Within r2SCAN+rVV10, the etch step (*O)GeF3 + HCl(g) → *OH + GeClF3(g) (HCl breaking the last Ge-O back bond; once the site has reacted with 2 HF; Ge in place of the reacting Si atom; the site also has a dative bond to *OH) on α-cristobalite SiO2(101) surface with 4.9 single silanols/nm² (computational cell spanning 1.63 nm² in the surface plane) (remark: not checked against measurements; a better way to the gas may need less) is found to have an energy required to desorb the volatile reaction product of 0.53 eV.